AlZr₄Sc₃ (Immm, #71) was studied in r2SCAN, where its 3d-projected electron count per Sc site in the occupied bands equals 1.8, its occupied Sc 3d band center relative to the Fermi level equals -1.14 eV, its 4d-projected electron count per Zr site in the occupied bands equals 3.2, its occupied Zr 4d band center relative to the Fermi level equals -1.30 eV, its 3p-projected electron count per Al site in the occupied bands equals 2.5 and its occupied Al 3p band center relative to the Fermi level equals -2.26 eV.
Within r2SCAN+rVV10, C₈H₉NS (P2₁/c, #14) is found to have a bulk modulus B0 of 13 GPa.